{"formula": "gas-phase protolysis Cu(dmap)2 + N2H4 → Cu(NH2NH)(dmap) + Hdmap", "case": "Hdmap: 1-dimethylamino-2-propanol, dmap: 1-dimethylamino-2-propoxide", "xc": "transition-state theory with Eckart tunneling on r2SCAN-D4//ωB97X-D3(BJ)", "remark": "the same calculation in ωB97M-V missed its lab check on rates", "log10 rate constant (cm3 molecule-1 s-1, 100 °C, high-P limit)": -19.5, "log10 rate constant (cm3 molecule-1 s-1, 200 °C, high-P limit)": -17.9, "log10 rate constant (cm3 molecule-1 s-1, 300 °C, high-P limit)": -17.3, "log10 rate constant (cm3 molecule-1 s-1, 400 °C, high-P limit)": -16.9}
{"formula": "gas-phase proton-transfer reaction In(CH3)2F + HF → In(CH3)F2 + CH4", "xc": "transition-state theory with Eckart tunneling on PW6B95-D3(BJ)//ωB97X-D3(BJ)", "remark": "the same calculation in ωB97M-V missed its lab check on rates", "log10 rate constant (cm3 molecule-1 s-1, 100 °C, high-P limit)": -17.4, "log10 rate constant (cm3 molecule-1 s-1, 200 °C, high-P limit)": -16.5, "log10 rate constant (cm3 molecule-1 s-1, 300 °C, high-P limit)": -15.8, "log10 rate constant (cm3 molecule-1 s-1, 400 °C, high-P limit)": -15.3}
{"formula": "the gas-phase ligand exchange SiH2(CH3)(N(CH3)2) + SiH4 → SiH3N(CH3)2 + SiH3CH3", "xc": "transition-state theory with Eckart tunneling on PW6B95-D3(BJ)//ωB97X-D3(BJ)", "remark": "not checked against measurements", "log10 rate constant (cm3 molecule-1 s-1, 100 °C, high-P limit)": -49.1, "log10 rate constant (cm3 molecule-1 s-1, 200 °C, high-P limit)": -41.7, "log10 rate constant (cm3 molecule-1 s-1, 300 °C, high-P limit)": -36.9, "log10 rate constant (cm3 molecule-1 s-1, 400 °C, high-P limit)": -33.5}
{"formula": "gas-phase ligand exchange TaH3Cp2 + Zn(C2H5)2 → TaH2(C2H5)Cp2 + ZnH(C2H5)", "xc": "transition-state theory with Eckart tunneling on PW6B95-D3(BJ)//ωB97X-D3(BJ)", "remark": "not checked against measurements; part of the path wasn't followed, so the barrier may be higher", "log10 rate constant (cm3 molecule-1 s-1, 100 °C, high-P limit)": -26.6, "log10 rate constant (cm3 molecule-1 s-1, 200 °C, high-P limit)": -24.4, "log10 rate constant (cm3 molecule-1 s-1, 300 °C, high-P limit)": -23.0, "log10 rate constant (cm3 molecule-1 s-1, 400 °C, high-P limit)": -21.9}
{"formula": "gas-phase proton-transfer reaction WO(CH3O)2F2 + CH3OH → WO(CH3O)3F + HF", "xc": "transition-state theory with Eckart tunneling on r2SCAN-D4//ωB97X-D3(BJ)", "remark": "the same calculation in ωB97M-V missed its lab check on rates; overstated, as the saddle lies below the reactants", "log10 rate constant (cm3 molecule-1 s-1, 100 °C, high-P limit)": -13.8, "log10 rate constant (cm3 molecule-1 s-1, 200 °C, high-P limit)": -13.6, "log10 rate constant (cm3 molecule-1 s-1, 300 °C, high-P limit)": -13.8, "log10 rate constant (cm3 molecule-1 s-1, 400 °C, high-P limit)": -13.9}
{"formula": "the gas-phase abstraction In(CH3)3 + F → In(CH2)(CH3)2 + HF", "xc": "transition-state theory with Eckart tunneling on CCSD(T)//ωB97X-D3(BJ)", "remark": "this method's rates of abstraction were about tenfold off measurements; in ωB97M-V at 300 °C it's limited by collisions, so only an upper bound; overstated, as the saddle lies below the reactants; the pair may be trapped as a complex; its basis overbinds saddles with such heavy atoms, so the barrier is probably too low", "log10 rate constant (cm3 molecule-1 s-1, 100 °C, high-P limit)": -9.3, "log10 rate constant (cm3 molecule-1 s-1, 200 °C, high-P limit)": -9.2, "log10 rate constant (cm3 molecule-1 s-1, 300 °C, high-P limit)": -9.2, "log10 rate constant (cm3 molecule-1 s-1, 400 °C, high-P limit)": -9.1}
{"formula": "gas-phase proton-transfer reaction SiF(NH2)3 + NH3 → Si(NH2)4 + HF", "xc": "transition-state theory with Eckart tunneling on PW6B95-D3(BJ)//ωB97X-D3(BJ)", "remark": "the same calculation in ωB97M-V missed its lab check on rates; part of the path wasn't followed, so the barrier may be higher", "log10 rate constant (cm3 molecule-1 s-1, 100 °C, high-P limit)": -28.4, "log10 rate constant (cm3 molecule-1 s-1, 200 °C, high-P limit)": -25.4, "log10 rate constant (cm3 molecule-1 s-1, 300 °C, high-P limit)": -23.5, "log10 rate constant (cm3 molecule-1 s-1, 400 °C, high-P limit)": -22.1}
{"formula": "the gas-phase ligand exchange PtH2(CH3)Cp + BH3 → PtH3Cp + BH2CH3", "xc": "transition-state theory with Eckart tunneling on PW6B95-D3(BJ)//ωB97X-D3(BJ)", "remark": "not checked against measurements; a lower saddle may exist; part of the path wasn't followed, so the barrier may be higher", "log10 rate constant (cm3 molecule-1 s-1, 100 °C, high-P limit)": -21.6, "log10 rate constant (cm3 molecule-1 s-1, 200 °C, high-P limit)": -19.8, "log10 rate constant (cm3 molecule-1 s-1, 300 °C, high-P limit)": -18.6, "log10 rate constant (cm3 molecule-1 s-1, 400 °C, high-P limit)": -17.7}
{"formula": "the gas-phase protolysis Pt(MeCp)(CH3)3 + H2O2 → Pt(MeCp)(CH3)2(OOH) + CH4", "xc": "transition-state theory with Eckart tunneling on r2SCAN-D4//ωB97X-D3(BJ)", "remark": "the same calculation in ωB97M-V missed its lab check on rates", "log10 rate constant (cm3 molecule-1 s-1, 400 °C, high-P limit)": -24.0}
{"formula": "gas-phase proton-transfer reaction SiBr4 + CH3CH(CH3)OH → SiBr3OCH(CH3)2 + HBr", "xc": "transition-state theory with Eckart tunneling on r2SCAN-D4//ωB97X-D3(BJ)", "remark": "the same calculation in ωB97M-V missed its lab check on rates; part of the path wasn't followed, so the barrier may be higher", "log10 rate constant (cm3 molecule-1 s-1, 100 °C, high-P limit)": -21.5, "log10 rate constant (cm3 molecule-1 s-1, 200 °C, high-P limit)": -20.2, "log10 rate constant (cm3 molecule-1 s-1, 300 °C, high-P limit)": -19.4, "log10 rate constant (cm3 molecule-1 s-1, 400 °C, high-P limit)": -18.8}
{"formula": "gas-phase proton-transfer reaction SiBr4 + HN(CH3)2 → SiBr3N(CH3)2 + HBr", "xc": "transition-state theory with Eckart tunneling on PBE0-D3(BJ)//ωB97X-D3(BJ)", "remark": "the same calculation in ωB97M-V missed its lab check on rates", "log10 rate constant (cm3 molecule-1 s-1, 100 °C, high-P limit)": -16.8, "log10 rate constant (cm3 molecule-1 s-1, 200 °C, high-P limit)": -16.4, "log10 rate constant (cm3 molecule-1 s-1, 300 °C, high-P limit)": -16.1, "log10 rate constant (cm3 molecule-1 s-1, 400 °C, high-P limit)": -15.9}
{"formula": "gas-phase proton-transfer reaction Ti(OH)F3 + H2O → Ti(OH)2F2 + HF", "xc": "transition-state theory with Eckart tunneling on CCSD(T)//ωB97X-D3(BJ)", "remark": "the same calculation in ωB97M-V missed its lab check on rates; its basis overbinds saddles with such heavy atoms, so the barrier is probably too low", "log10 rate constant (cm3 molecule-1 s-1, 100 °C, high-P limit)": -18.7, "log10 rate constant (cm3 molecule-1 s-1, 200 °C, high-P limit)": -17.7, "log10 rate constant (cm3 molecule-1 s-1, 300 °C, high-P limit)": -17.0, "log10 rate constant (cm3 molecule-1 s-1, 400 °C, high-P limit)": -16.5}
{"formula": "gas-phase proton-transfer reaction GeH2(OCH3)2 + CH3OH → GeH(OCH3)3 + H2", "xc": "transition-state theory with Eckart tunneling on PW6B95-D3(BJ)//ωB97X-D3(BJ)", "remark": "the same calculation in ωB97M-V missed its lab check on rates", "log10 rate constant (cm3 molecule-1 s-1, 100 °C, high-P limit)": -33.7, "log10 rate constant (cm3 molecule-1 s-1, 200 °C, high-P limit)": -29.8, "log10 rate constant (cm3 molecule-1 s-1, 300 °C, high-P limit)": -27.1, "log10 rate constant (cm3 molecule-1 s-1, 400 °C, high-P limit)": -25.2}
{"formula": "gas-phase proton-transfer reaction MoCl5 + CH3CH2OH → Mo(CH3CH2O)Cl4 + HCl", "xc": "transition-state theory with Eckart tunneling on r2SCAN-D4//ωB97X-D3(BJ)", "remark": "the same calculation in ωB97M-V missed its lab check on rates", "log10 rate constant (cm3 molecule-1 s-1, 100 °C, high-P limit)": -13.2, "log10 rate constant (cm3 molecule-1 s-1, 200 °C, high-P limit)": -13.6, "log10 rate constant (cm3 molecule-1 s-1, 300 °C, high-P limit)": -13.8, "log10 rate constant (cm3 molecule-1 s-1, 400 °C, high-P limit)": -14.0}
{"formula": "gas-phase addition MoO2Br2 + SiCl(CH3)3 → MoO(Si(CH3)3(O))Br2Cl", "xc": "transition-state theory with Eckart tunneling on PW6B95-D3(BJ)//ωB97X-D3(BJ)", "remark": "not checked against measurements; may be far slower at low pressure", "log10 rate constant (cm3 molecule-1 s-1, 100 °C, high-P limit)": -27.0, "log10 rate constant (cm3 molecule-1 s-1, 200 °C, high-P limit)": -24.6, "log10 rate constant (cm3 molecule-1 s-1, 300 °C, high-P limit)": -23.0, "log10 rate constant (cm3 molecule-1 s-1, 400 °C, high-P limit)": -21.9}
{"formula": "gas-phase proton-transfer reaction W(NH2)Cl4 + NH3 → W(NH2)2Cl3 + HCl", "xc": "transition-state theory with Eckart tunneling on PW6B95-D3(BJ)//ωB97X-D3(BJ)", "remark": "the same calculation in ωB97M-V missed its lab check on rates; strong spin-orbit coupling is left out", "log10 rate constant (cm3 molecule-1 s-1, 100 °C, high-P limit)": -18.2, "log10 rate constant (cm3 molecule-1 s-1, 200 °C, high-P limit)": -17.2, "log10 rate constant (cm3 molecule-1 s-1, 300 °C, high-P limit)": -16.5, "log10 rate constant (cm3 molecule-1 s-1, 400 °C, high-P limit)": -16.0}